Simulation summary

a 6-atom Rh cluster on fluorinated α-Al2O3(0001), with 15.3 bridging F per nm² (lowest form found, unreacted with the surface) was studied in r2SCAN+rVV10 (remark: this method missed its lab check; its magnetic state differs between methods), where its binding energy per atom against isolated adatoms (positive if bound) equals 2.75 eV, its energy to detach one atom as an isolated adatom equals 3.67 eV, its energy per atom relative to the bulk metal equals 2.85 eV, its binding energy per atom against free atoms (positive if bound) equals 2.94 eV, its energy to split into adsorbed clusters of 4 and 2 atoms equals 4.85 eV and its energy to split into adsorbed clusters of 3 and 3 atoms equals 5.37 eV.
Ru3 cluster adsorbed on Si(110) with 1 ML H (H to top Si atom ratio of 1:1) (lowest form found, including any reaction with the surface) was studied in rev-vdW-DF2 (remark: the same calculation in r2SCAN+rVV10 missed its lab check; it reacts with the surface, and a lower structure may well be missing), where its binding energy per atom against isolated adatoms (positive if bound) equals 0.78 eV, its energy per atom relative to the bulk metal equals 1.46 eV and its binding energy per atom against free atoms (positive if bound) equals 5.70 eV.
Within rev-vdW-DF2, Ti_2 on single-layer MoS2 (lowest form found, unreacted with the surface) (remark: the same calculation in r2SCAN+rVV10 missed its lab check; rests on an intact structure that is metastable against reacting with the surface) is found to have a binding energy per atom against isolated adatoms (positive if bound) of 0.64 eV, an energy to detach one atom as an isolated adatom of 1.28 eV, an energy per atom relative to the bulk metal of 2.02 eV and a binding energy per atom against free atoms (positive if bound) of 3.36 eV.
Within GGA-PBEsol, a 4-atom Ag cluster on α-cristobalite SiO2(101) with 4.9 single silanols per nm² (lowest form found, unreacted with the surface) (remark: the same calculation in r2SCAN+rVV10 missed its lab check) is found to have a binding energy per atom against isolated adatoms (positive if bound) of 1.31 eV, an energy per atom relative to the bulk metal of 1.55 eV, a binding energy per atom against free atoms (positive if bound) of 1.54 eV and an energy to split into adsorbed clusters of 2 and 2 atoms of 0.73 eV.